First-principles data

Compound	Symmetry	Case	Method	Remark	Enthalpy of formation [eV atom⁻¹]
YMgAl₀.₇₆₂In₀.₂₃₈	P6̄2m	random solid solution	r2SCAN	-	-0.40
TbHo3S6	P21/m	-	r2SCAN	-	-2.41
Ni₀.₇₅Zn₀.₂₅O	Fm3̄m	random solid solution	r2SCAN+U	-	-1.32
Cd0.743Ge0.257Te	F-43m	random alloy	r2SCAN+rVV10	The cell didn't keep the structure that is given, since its atoms moved up to 1.1 Å from their sites, so its values are those of a distorted form	-0.31